PBE0 gives wurtzite aluminum arsenide (No. 186) (ε_biax = -1.5% in the (0001) plane) a calculated direct band gap of 3.562 eV. In experiments on unstrained AlAs (zincblende, F-43m), the smallest direct gap is 3.14 eV (300 K, transmission).
MACE-MPA-0 (machine-learned potential) predicts that Al4Sb3Bi (Pmm2) (remark: without LO-TO splitting) has a highest optical phonon frequency at Γ of 284 cm^-1.
GGA-PBE predicts that BiSn2Cu7Ag2 (No. 156) has a mean density of states in a window of roughly ±0.4 eV centred on E_F of 0.247 states/eV per atom.
EAM (force field) predicts that FeCu3 (P4/mmm) (remark: doubtful) has an incompressibility of 130 GPa.
PBE+U predicts that BaV3Mn4O12 (P1) has a lattice parameter along the a axis of 6.385 Å, a b of 6.763 Å and a lattice parameter c of 6.764 Å.
HSE gives Sn2Hf2S7Se (No. 8) (uniaxial strain ε = +1% along [001]) a calculated bandgap energy of 0.95 eV.
PET-OMat-S (machine-learned potential) predicts that NbBiLi2O6 (No. 148) has a mean atomic volume of 11.7 Å³ per atom.
PET-OMAD-S+D3(BJ) (machine-learned potential) gives SnPbCs2I6 (No. 26) (ε_biax = -0.75% in the (001) plane) a mean atomic volume of 39.5 Å³ per atom.
r2SCAN+rVV10 predicts that AlCoPt (No. 156) has a mean density of states in a window of roughly ±0.2 eV centred on E_F of 0.792 states/eV per atom, an avg. Fermi velocity v_F of 3.184 10⁵ m/s, a spin polarization near the Fermi level of -42.86 % and a largest local spin magnetic moment μ_spin of 1.577 Bohr magnetons.
r²SCAN predicts that Ta2NbTi2C5 (No. 160) (at p = 3 GPa) has a mean atomic volume of 10.7 Å³ per atom.
GGA-PBEsol predicts that calcium fluoride (CaF2) (No. 136) (at p = 2.5 GPa) has a ΔH relative to the CaF₂-type structure of 102.5 meV per atom.
GGA-PBE gives Cr2YLaO6 (No. 123) (remark: not the ground state) a calculated bandgap energy of 0.32 eV.